DFT results

cubic strontium titanate (Pm-3m), Ni_i by DD-RSH-CAM (remark: a lower state may be missing; a further charge may be stable; this method missed its lab check) -> highest thermodynamically stable charge state 4 e, lowest thermodynamically stable charge state 0.00 e
gaseous IrCl2⁻, triplet, anion of: iridium dichloride by B2GP-PLYP-D3(BJ)//ωB97X-D3(BJ) (remark: the singlet is spin-contaminated, so the true gap is probably about twice this) -> relative electronic energy of the singlet (triplet = 0) 0.43 eV
amorphous SiBCN with 8 at.% H (Si28B24N54C8H10 model), reaction Si-C + H2O → Si-OH + H-C of one molecule with one Si-C bond, at a 2.01 Å scissile bond chosen as representative, where the attacked silicon has 2 N and 2 C ligands and the leaving carbon binds 4 Si, its other bonds at 91°, 115° and 117° to this one by PBE0-D3(BJ) on r2SCAN+rVV10 geometries (remark: barely checked against measurements; the glass is a bond-switching model; this glass's gap and easiest reactions may be those of defects; probably about 0.2 eV too low, to judge by coupled cluster on molecules) -> saddle-point energy (isolated molecule + pristine glass taken as zero) 3.81 eV, transition-state energy above the molecule's lowest state beside the bond 0.08 eV
amorphous In-Ga-Zn oxide (In:Ga:Zn = 4:2:3), O atom (bonded to 2 Ga and 1 Zn; 2.62 Å from the defect) at an O vacancy (charge 0; the missing O was bonded to 2 In and 1 Ga; nearest metals Ga at 1.4 Å, In at 1.8 Å, In at 2.3 Å, Zn at 2.7 Å and Zn at 3.4 Å) by r2SCAN meta-GGA (remark: such values missed their lab check; a learned potential made the glass) -> ¹⁷O quadrupole coupling constant (C_Q) 3.06 MHz, η_Q 0.73